{"formula": "Ru₂FeSi", "sg": "No. 225", "xc": "r2SCAN", "interband ε2 (3 eV)": 23, "interband ε2 (5 eV)": 9.5}